Computed values

* Tl2NiSe2O6 (C2/m, no. 12): r2SCAN+U+rVV10 average Bader volume per Tl atom 27.9 Å^3, average Bader volume per Ni atom 12.6 Å^3, average Bader volume per Se atom 15.6 Å^3, average Bader volume per O atom 15.0 Å^3
* InPt2Sr6 (Immm, no. 71): r²SCAN average Bader volume per Sr atom 25.7 Å^3, average Bader volume per Pt atom 42.7 Å^3, average Bader volume per In atom 62.3 Å^3